Simulation summary

r2SCAN run on amorphous InGaZnO4 (cooled at 3 K/ps), Ga atom (bonded to 4 O; 2.54 Å from the defect) at interstitial H (charge +1; as a hydroxyl; nearest metals Ga at 2.5 Å, Ga at 2.5 Å, In at 2.7 Å, In at 2.7 Å and In at 3.0 Å) (remark: not checked against measurements; a learned potential made the glass; without the cell's charged background, about 0.2 eV higher per unit of positive charge; with the core hole its sign may differ) finished: initial-state Ga 1s binding-energy shift (relative to its element's mean in the defect-free film) = -0.01 eV, initial-state Ga 1s binding-energy shift (relative to the same atom without the defect) = 0.11 eV
r2SCAN run on amorphous multicomponent oxide with In, Ga and Zn cations in a mole ratio of 2:2:1, Ga atom (neighbours O at 1.82, 1.82, 1.85 and 1.96 Å; nearest metal Ga at 3.17 Å), quenched structure 5, no defects (remark: not checked against measurements; a learned potential made the glass) finished: initial-state Ga 1s binding-energy shift (relative to its element's mean in the defect-free film) = -0.16 eV
r2SCAN run on amorphous multicomponent oxide with In, Ga and Zn cations in a mole ratio of 2:3:1, Ga atom (bonded to 4 O; to 5 O without the defect; 1.99 Å from the defect) at an O vacancy (charge 0; the missing O was bonded to 1 In and 3 Ga; nearest metals In at 1.8 Å, Ga at 2.0 Å, Ga at 2.3 Å, Ga at 2.3 Å and Zn at 3.5 Å) (remark: not checked against measurements; a learned potential made the glass; with the core hole its sign may differ) finished: initial-state Ga 1s binding-energy shift (relative to its element's mean in the defect-free film) = 0.34 eV, initial-state Ga 1s binding-energy shift (relative to the same atom without the defect) = 0.42 eV
r2SCAN run on non-crystalline Ga₂O₃, Ga atom (bonded to 5 O; 3.49 Å from the defect) at an O vacancy holding one H (charge -1; as H on metal; the missing O was bonded to 3 Ga; nearest metals Ga at 1.6 Å, Ga at 1.6 Å, Ga at 2.1 Å, Ga at 3.3 Å and Ga at 3.4 Å) (remark: not checked against measurements; a learned potential made the glass; metals trap two of the electrons, and in HSE06 such forms are almost never as stable as charge +1; without the cell's charged background, about 0.2 eV higher per unit of positive charge; with the core hole its sign may differ) finished: initial-state Ga 1s binding-energy shift (relative to its element's mean in the defect-free film) = -0.22 eV, initial-state Ga 1s binding-energy shift (relative to the same atom without the defect) = 0.01 eV
r2SCAN run on amorphous multicomponent oxide with In, Ga and Zn cations in a mole ratio of 1:1:2, Ga atom (with a share of the trapped electrons; neighbours O at 1.87, 1.87, 2.16 and 2.34 Å; nearest metal Ga at 2.68 Å; 1.59 Å from the defect) at an O vacancy (charge 0; the missing O was bonded to 2 Ga and 1 Zn; nearest metals Ga at 1.6 Å, Ga at 1.6 Å, Zn at 2.4 Å, Zn at 3.2 Å and Zn at 3.6 Å) (remark: not checked against measurements; a learned potential made the glass; with the core hole its sign may differ) finished: initial-state Ga 1s binding-energy shift (relative to its element's mean in the defect-free film) = 0.28 eV, initial-state Ga 1s binding-energy shift (relative to the same atom without the defect) = 0.40 eV
r2SCAN run on amorphous GaZnO_x (Ga/Zn = 5/1), Ga atom (neighbours O at 1.86, 1.87 and 1.88 Å; H at 1.55 Å; nearest metal Ga at 2.81 Å; 1.55 Å from the defect) at an O vacancy holding one H (charge +1; as H on metal; the missing O was bonded to 3 Ga; nearest metals Ga at 2.0 Å, Ga at 2.4 Å, Ga at 2.5 Å, Ga at 3.1 Å and Zn at 3.5 Å) (remark: not checked against measurements; a learned potential made the glass; without the cell's charged background, about 0.2 eV higher per unit of positive charge; with the core hole its sign may differ) finished: initial-state Ga 1s binding-energy shift (relative to its element's mean in the defect-free film) = 0.01 eV, initial-state Ga 1s binding-energy shift (relative to the same atom without the defect) = -0.18 eV
r2SCAN run on amorphous InGaO_x (In/Ga = 1/1), Ga atom (with a share of the trapped electrons; neighbours O at 1.86, 1.88 and 2.01 Å; nearest metal In at 2.70 Å; 1.6 Å from the defect) at an O vacancy (charge 0; the missing O was bonded to 1 In and 2 Ga; nearest metals Ga at 1.6 Å, In at 1.6 Å, Ga at 2.7 Å, Ga at 3.0 Å and In at 3.2 Å) (remark: not checked against measurements; a learned potential made the glass; with the core hole its sign may differ) finished: initial-state Ga 1s binding-energy shift (relative to its element's mean in the defect-free film) = -0.33 eV, initial-state Ga 1s binding-energy shift (relative to the same atom without the defect) = -0.05 eV
r2SCAN run on amorphous InGaO_x (In/Ga = 2/1), Ga atom (bonded to 5 O; 3.83 Å from the defect) at an O vacancy holding two H (charge +2; as one H on metal and a hydroxyl; the missing O was bonded to 4 In; nearest metals In at 2.1 Å, In at 2.2 Å, In at 2.3 Å, In at 2.6 Å and In at 3.6 Å) (remark: not checked against measurements; a learned potential made the glass; without the cell's charged background, about 0.2 eV higher per unit of positive charge; with the core hole its sign may differ) finished: initial-state Ga 1s binding-energy shift (relative to its element's mean in the defect-free film) = -0.15 eV, initial-state Ga 1s binding-energy shift (relative to the same atom without the defect) = 0.06 eV
r2SCAN run on amorphous In-Ga-Zn oxide (In:Ga:Zn = 3:1:2), Ga atom (neighbours O at 1.82, 1.87, 1.90, 2.01 and 2.12 Å; nearest metal Zn at 2.84 Å), defect-free, quenched sample 1 (remark: not checked against measurements; a learned potential made the glass) finished: initial-state Ga 1s binding-energy shift (relative to its element's mean in the defect-free film) = 0.00 eV
r2SCAN run on amorphous multicomponent oxide with In, Ga and Zn cations in a mole ratio of 2:1:1, Ga atom (bonded to 4 O; 3.48 Å from the defect) (the higher in shift of 2 such) at interstitial H (charge +1; as a hydroxyl; nearest metals Zn at 2.3 Å, Zn at 2.3 Å, In at 2.6 Å, Ga at 2.8 Å and In at 3.0 Å) (remark: not checked against measurements; a learned potential made the glass; without the cell's charged background, about 0.2 eV higher per unit of positive charge; with the core hole its sign may differ) finished: initial-state Ga 1s binding-energy shift (relative to its element's mean in the defect-free film) = 0.30 eV, initial-state Ga 1s binding-energy shift (relative to the same atom without the defect) = 0.07 eV
r2SCAN run on amorphous multicomponent oxide with In, Ga and Zn cations in a mole ratio of 1:2:1, Ga atom (bonded to 4 O; 2.86 Å from the defect) at interstitial H (charge -1; as a hydroxyl; nearest metals Ga at 2.3 Å, In at 2.5 Å, Ga at 2.6 Å, In at 2.8 Å and Ga at 2.9 Å) (remark: not checked against measurements; a learned potential made the glass; it may ionize in a larger cell; metals trap two of the electrons, and in HSE06 such forms are almost never as stable as charge +1; includes a lasting rearrangement of the glass; without the cell's charged background, about 0.2 eV higher per unit of positive charge; with the core hole its sign may differ) finished: initial-state Ga 1s binding-energy shift (relative to its element's mean in the defect-free film) = -0.16 eV, initial-state Ga 1s binding-energy shift (relative to the same atom without the defect) = -0.14 eV
r2SCAN run on amorphous multicomponent oxide with In, Ga and Zn cations in a mole ratio of 4:2:3, Ga atom (bonded to 4 O; 3.29 Å from the defect) at an O vacancy holding one H (charge +1; as H on metal; the missing O was bonded to 3 In and 1 Zn; nearest metals In at 2.1 Å, In at 2.3 Å, Zn at 2.3 Å, In at 2.4 Å and Zn at 3.2 Å) (remark: not checked against measurements; a learned potential made the glass; without the cell's charged background, about 0.2 eV higher per unit of positive charge; with the core hole its sign may differ) finished: initial-state Ga 1s binding-energy shift (relative to its element's mean in the defect-free film) = 0.06 eV, initial-state Ga 1s binding-energy shift (relative to the same atom without the defect) = 0.06 eV
r2SCAN run on amorphous multicomponent oxide with In, Ga and Zn cations in a mole ratio of 1:4:1, Ga atom (bonded to 4 O; 3.96 Å from the defect) at an O vacancy (charge 0; the missing O was bonded to 3 Ga; nearest metals Ga at 1.6 Å, Ga at 1.7 Å, Ga at 2.4 Å, Ga at 2.8 Å and Ga at 3.2 Å) (remark: not checked against measurements; a learned potential made the glass; with the core hole its sign may differ) finished: initial-state Ga 1s binding-energy shift (relative to its element's mean in the defect-free film) = 0.06 eV, initial-state Ga 1s binding-energy shift (relative to the same atom without the defect) = -0.15 eV
r2SCAN run on amorphous In-Ga-Zn oxide (In:Ga:Zn = 1:3:2), Ga atom (neighbours O at 1.87, 1.88 and 1.89 Å; H at 1.56 Å; nearest metal Ga at 2.97 Å; 1.56 Å from the defect) at an O vacancy holding one H (charge +1; as H on metal; the missing O was bonded to 1 In, 1 Ga and 2 Zn; nearest metals Ga at 1.7 Å, Zn at 2.1 Å, Zn at 2.3 Å, In at 2.8 Å and Ga at 3.5 Å) (remark: not checked against measurements; a learned potential made the glass; without the cell's charged background, about 0.2 eV higher per unit of positive charge; with the core hole its sign may differ) finished: initial-state Ga 1s binding-energy shift (relative to its element's mean in the defect-free film) = 0.91 eV, initial-state Ga 1s binding-energy shift (relative to the same atom without the defect) = 0.32 eV
r2SCAN run on amorphous GaZnO_x (Ga/Zn = 1/2), Ga atom (bonded to 4 O; to 5 O without the defect; 3.77 Å from the defect) at interstitial H (charge -1; as H on metal; nearest metals Zn at 1.6 Å, Zn at 1.6 Å, Zn at 2.6 Å, Zn at 2.8 Å and Zn at 3.5 Å) (remark: not checked against measurements; a learned potential made the glass; usually not the lowest form at this charge; includes a lasting rearrangement of the glass; without the cell's charged background, about 0.2 eV higher per unit of positive charge; with the core hole its sign may differ) finished: initial-state Ga 1s binding-energy shift (relative to its element's mean in the defect-free film) = 0.11 eV, initial-state Ga 1s binding-energy shift (relative to the same atom without the defect) = -0.03 eV
r2SCAN run on amorphous multicomponent oxide with In, Ga and Zn cations in a mole ratio of 4:1:1, Ga atom (bonded to 4 O; 3.66 Å from the defect) at an O vacancy holding two H (charge +2; as one H on metal and a hydroxyl; the missing O was bonded to 2 In, 1 Ga and 1 Zn; nearest metals In at 1.6 Å, Ga at 2.4 Å, In at 2.5 Å, Zn at 2.8 Å and In at 3.7 Å) (remark: not checked against measurements; a learned potential made the glass; without the cell's charged background, about 0.2 eV higher per unit of positive charge; with the core hole its sign may differ) finished: initial-state Ga 1s binding-energy shift (relative to its element's mean in the defect-free film) = -0.50 eV, initial-state Ga 1s binding-energy shift (relative to the same atom without the defect) = -0.38 eV
r2SCAN run on amorphous In-Ga-Zn oxide (In:Ga:Zn = 5:1:6), Ga atom (neighbours O at 1.83, 1.89 and 1.89 Å; H at 1.62 Å; nearest metal Zn at 3.13 Å; 1.62 Å from the defect) at an O vacancy holding one H (charge -1; as H on metal; the missing O was bonded to 1 In, 1 Ga and 1 Zn; nearest metals Ga at 1.8 Å, Zn at 2.1 Å, In at 2.7 Å, In at 3.0 Å and Zn at 3.0 Å) (remark: not checked against measurements; a learned potential made the glass; it may ionize in a larger cell; metals trap two of the electrons, and in HSE06 such forms are almost never as stable as charge +1; includes a lasting rearrangement of the glass; without the cell's charged background, about 0.2 eV higher per unit of positive charge; with the core hole its sign may differ) finished: initial-state Ga 1s binding-energy shift (relative to its element's mean in the defect-free film) = 0.72 eV, initial-state Ga 1s binding-energy shift (relative to the same atom without the defect) = 0.61 eV
r2SCAN run on amorphous InGaO_x (In/Ga = 1/2), Ga atom (bonded to 4 O; 2.80 Å from the defect) at interstitial H (charge +1; as a hydroxyl; nearest metals Ga at 2.3 Å, In at 2.5 Å, Ga at 2.7 Å, Ga at 2.8 Å and In at 3.1 Å) (remark: not checked against measurements; a learned potential made the glass; without the cell's charged background, about 0.2 eV higher per unit of positive charge; with the core hole its sign may differ) finished: initial-state Ga 1s binding-energy shift (relative to its element's mean in the defect-free film) = 0.22 eV, initial-state Ga 1s binding-energy shift (relative to the same atom without the defect) = -0.04 eV
r2SCAN run on amorphous InGaO_x (In/Ga = 1/5), Ga atom (bonded to 4 O; 3.69 Å from the defect) at interstitial H (charge +1; as a hydroxyl; nearest metals Ga at 2.3 Å, Ga at 2.6 Å, Ga at 2.6 Å, Ga at 2.7 Å and Ga at 2.9 Å) (remark: not checked against measurements; a learned potential made the glass; without the cell's charged background, about 0.2 eV higher per unit of positive charge; with the core hole its sign may differ) finished: initial-state Ga 1s binding-energy shift (relative to its element's mean in the defect-free film) = 0.27 eV, initial-state Ga 1s binding-energy shift (relative to the same atom without the defect) = 0.06 eV
r2SCAN run on amorphous In-Ga-Zn oxide (In:Ga:Zn = 3:2:1), Ga atom (bonded to 4 O; 2.65 Å from the defect) at interstitial H (charge -1; as H on metal; nearest metals In at 1.7 Å, In at 2.0 Å, Ga at 2.6 Å, Ga at 2.7 Å and Ga at 3.5 Å) (remark: not checked against measurements; a learned potential made the glass; usually not the lowest form at this charge; without the cell's charged background, about 0.2 eV higher per unit of positive charge; with the core hole its sign may differ) finished: initial-state Ga 1s binding-energy shift (relative to its element's mean in the defect-free film) = 0.33 eV, initial-state Ga 1s binding-energy shift (relative to the same atom without the defect) = 0.16 eV